Computed values

Compound; Symmetry; Case; Method; Remark; Result
the reaction CH3CH2O* → CH3CHO* + H* on Co(0001); -; -; RPBE//rev-vdW-DF2; -; forward activation barrier from the adsorbed reactant 1.04 eV
bare zinc-blende ZnS(110); -; recoil ejection of S from the surface, kick along the outward normal to the S atom, which has 3 S-Zn bonds to the surface and lies 0.01 Å below the highest atom, 1.22 nm² cell at 0 K; HSE06 on r2SCAN geometries; not checked against measurements; unrelaxed removal energy of neutral S (all atoms fixed) 6.51 eV
TaN; P-6m2; dissolved Al, rich limits set by the pure elements or spontaneous vacancies, ignoring other compounds; RPBE on r2SCAN geometries; "the same calculation in r2SCAN missed its lab check; this route is in doubt"; "activation energy for Ta-vacancy-mediated diffusion at equilibrium under Ta-rich conditions, referenced to the most stable site 5.68 eV; activation energy for Ta-vacancy-mediated diffusion at equilibrium under N-rich conditions, referenced to the most stable site 3.79 eV"
H-covered Si(001)-2×1 with rebonded SB steps; -; "reaction BCl3(g) + H* → BCl2* + HCl(g) (exchange with a surface group; the two bonds swap partners) at a surface Si atom that is rebonded to a step, 4.73 nm² cell"; transition-state theory on HSE06-D3(BJ)//r2SCAN+rVV10; not checked against measurements; "base-10 logarithm of the per-site rate (s⁻¹, per free site) of barrier crossing from the gas at 1 Torr and 400 °C -5.6; base-10 logarithm of the per-site rate (s⁻¹, per free site) of barrier crossing from the gas at 1 Torr and 600 °C -3.7; base-10 logarithm of the per-site rate (s⁻¹, per free site) of barrier crossing from the gas at 1 Torr and 800 °C -2.5; base-10 logarithm of the per-site rate (s⁻¹, per free site) of barrier crossing from the gas at 1 Torr and 1000 °C -1.6; common logarithm of the rate constant in s⁻¹ for the adsorbed reactant to cross the barrier at 400 °C 2.3; common logarithm of the rate constant in s⁻¹ for the adsorbed reactant to cross the barrier at 600 °C 4.6"